{"formula": "scheelite-type CaMoO₄", "xc": "AM05", "m_h* (harmonic average over directions) [m₀]": 2.162}
{"formula": "O₆Si₂Zr", "sg": "#21", "case": "at 5 GPa", "xc": "r2SCAN", "remark": "doubtful", "m_h* (harmonic average over directions) [m₀]": 1.732}
{"formula": "Pb2ScTaO6", "sg": "P4/mmm", "xc": "r2SCAN", "remark": "doubtful", "m_h* (harmonic average over directions) [m₀]": 0.520}
{"formula": "In₂O₂S₃Sr₂", "sg": "#12", "xc": "PBEsol", "remark": "doubtful", "m_h* (harmonic average over directions) [m₀]": 1.654}
{"formula": "Hg₂RbScTe₄", "sg": "#23", "case": "+2.25% shear strain between [010] and [100]", "xc": "HLE16", "m_h* (harmonic average over directions) [m₀]": 2.408}
{"formula": "ordered Cd₀.₃₇₅Hg₀.₂₅Zn₀.₃₇₅S", "sg": "#156", "case": "-0.5% uniaxial strain along [0001]", "xc": "PBEsol", "m_h* (harmonic average over directions) [m₀]": 0.270, "energy relative to the unstrained structure [meV atom⁻¹]": 0.166, "uniaxial stress (+ tensile, − compressive) [GPa]": -0.433}
{"formula": "ordered Mg₀.₅Zn₀.₅S₀.₂₅Se₀.₇₅", "sg": "#160", "xc": "PBEsol", "m_h* (harmonic average over directions) [m₀]": 0.390}
{"formula": "ordered Ba₀.₅Ca₀.₅MoO₄", "sg": "#82", "xc": "SCAN", "remark": "doubtful", "m_h* (harmonic average over directions) [m₀]": 2.525}
{"formula": "HP1-S₂Si", "case": "-3.6% uniaxial strain along [001], other dimensions held", "xc": "r2SCAN+D3(BJ)", "m_h* (harmonic average over directions) [m₀]": 1.227, "energy relative to the unstrained structure [meV atom⁻¹]": 8.299, "uniaxial stress (+ tensile, − compressive) [GPa]": -3.268}
{"formula": "Ba₂LaO₆Ta", "sg": "#12", "case": "-0.5% uniaxial strain along [100]", "xc": "PBEsol", "remark": "doubtful", "m_h* (harmonic average over directions) [m₀]": 1.397}
{"formula": "Al₄As₃Ga₂P₃", "sg": "#6", "xc": "PBEsol", "m_h* (harmonic average over directions) [m₀]": 0.234}
{"formula": "CClN", "sg": "Pmmn", "xc": "rVV10", "remark": "doubtful", "m_h* (harmonic average over directions) [m₀]": 4.195}
{"formula": "Br₃KYb", "sg": "#221", "case": "-0.75% biaxial strain in the (111) plane", "xc": "GAM", "remark": "doubtful", "m_h* (harmonic average over directions) [m₀]": 1.466}
{"formula": "rhombohedral BiFeO₃", "sg": "#161", "case": "+2% biaxial strain in the (11-20) plane, other dimensions held", "xc": "HISS", "remark": "doubtful", "m_h* (harmonic average over directions) [m₀]": 2.437}
{"formula": "Bi₂CaO₆Zr", "sg": "#146", "xc": "PBEsol", "remark": "doubtful", "m_h* (harmonic average over directions) [m₀]": 2.790}
{"formula": "Cd₂O₈SiSn₂", "sg": "#12", "xc": "r2SCAN", "remark": "doubtful", "m_h* (harmonic average over directions) [m₀]": 1.722}